Cu diffusion along the Σ11 symmetric tilt grain boundary of fcc Al with boundary plane (113) and tilt axis [1-10] was studied in RPBE (remark: the same calculation in r2SCAN missed its lab check), where its energy of the substitutional Cu above the most stable state of Cu there equals 0.00 eV, its energy of the pair of substitutional Cu and a vacancy on Al sites above the most stable state of Cu there equals 0.59 eV and its energy of the Cu interstitial or interstitialcy above the most stable state of Cu there equals 0.34 eV.
Within PBEsol, Cu diffusion along the Σ3(111)[1-10] symmetric tilt GB in fcc Ir (remark: the same calculation in r2SCAN missed its lab check) is found to have an energy of the substitutional Cu above the most stable state of Cu there of 0.00 eV and an energy of the pair of substitutional Cu and a vacancy on Ir sites above the most stable state of Cu there of 1.64 eV.